First-principles data

According to r2SCAN with HSE06 band edges, Co on Sn's site in Zn2SnO4 (space group P4122) (with the pure elements as reservoirs) (remark: not checked against measurements) has a formation energy with Fermi level in mid gap of 2.60 eV and a most stable charge with Fermi level in mid gap of 0.00 e.